First-principles data

Al4BAs3Sb2 (Cm) by r2SCAN meta-GGA => effective mass of electrons 0.29 m_0
Rb2SeCl4IBr (I4mm) by DFT (PBEsol) => effective mass of electrons 0.40 m_0
BeHg2MgTe4 (I-4) by r2SCAN meta-GGA => effective mass of electrons 0.12 m_0
Li2InAlS4 (I-4) by EV93 => effective mass of electrons 0.51 m_0
In2GaP2Sb (I-4m2) by LAK => effective mass of electrons 0.08 m_0
AgSbF6 (R-3) by TASK => effective mass of electrons 0.89 m_0
Ag2ZrCl6 (R-3) by MGGAC (remark: doubtful) => effective mass of electrons 1.94 m_0
ordered ZnS0.75Te0.25 (P3m1) by r2SCAN meta-GGA => effective mass of electrons 0.18 m_0
HfSn2S2Se4 (P3m1) by rVV10 => effective mass of electrons 0.43 m_0
ZnGa2ZrN4 (I-4) by DFT (PBEsol) => effective mass of electrons 0.40 m_0
Sr2ZnSe2F2 (P-4m2) by WC => effective mass of electrons 0.26 m_0
SeAsPO6F2 (P3) by DFT-LDA => effective mass of electrons 1.12 m_0
Cd2Hg2S3Se (Amm2) by HSE06 hybrid DFT => effective mass of electrons 0.10 m_0
Ba2AuP (R-3m) by r2SCAN meta-GGA => effective mass of electrons 0.32 m_0
Pb2Sn2Te3Se (Cm) by GLLB-SC => effective mass of electrons 0.14 m_0
K3Ag3Sb2 (R-3m) by rev-vdW-DF2 => effective mass of electrons 0.25 m_0
ZrTi2Pd3Si3 (P3m1) by r2SCAN meta-GGA => effective mass of electrons 1.00 m_0
LiTlInNbTe4 (I222) by TASK => effective mass of electrons 0.81 m_0
MgCdHg2Te4 (Pm) by PBEsol+D3(BJ) => effective mass of electrons 0.06 m_0
Li4AuI2Cl (P2/m) by mTASK => effective mass of electrons 0.33 m_0
NaHHfF6 (P1) by HSE06 hybrid DFT => effective mass of electrons 0.61 m_0
HfSn2C3 (P3m1) by WC => effective mass of electrons 0.57 m_0
PbZn3Se2Te2 (Cm) by MS0 => effective mass of electrons 0.17 m_0
CsZnScF6 (P312) by HSE06 hybrid DFT => effective mass of electrons 0.60 m_0
Mg2CdHgSe4 (Pm) by r2SCAN meta-GGA => effective mass of electrons 0.16 m_0
ZnCdGeSe4 (I-4) by DFT-LDA => effective mass of electrons 0.15 m_0
Hg2Mg2S3Se (Pmm2) by r2SCAN+SOC => effective mass of electrons 0.16 m_0
ordered BaS0.8Se0.2 (C2/m) by HSE06 hybrid DFT (remark: doubtful) => effective mass of electrons 0.43 m_0
Y2AlGaO4S2 (I4mm) by DFT (PBEsol) => effective mass of electrons 0.30 m_0
Sc2AlGaN4 (R3m) by r2SCAN+D3(BJ) => effective mass of electrons 0.42 m_0
Al2S2Te (I41md) by r2SCAN+D4 => effective mass of electrons 0.46 m_0
RbAg2RhF6 (R-3) by WC => effective mass of electrons 0.54 m_0